[DFT (PBEsol)] NiSi (Pnma, #62), randomly placed Zn atoms on Si sites, concentration 12% on the silicon sublattice, 6.2 per 100 sites overall (remark: a cell changed shape, which a film might not allow): closest Zn···Zn contact = 2.57 Å, closest Zn···Si contact = 2.51 Å, closest Zn···Ni contact = 2.30 Å, closest Si···Si contact = 2.53 Å, closest Si···Ni contact = 2.19 Å, closest Ni···Ni contact = 2.51 Å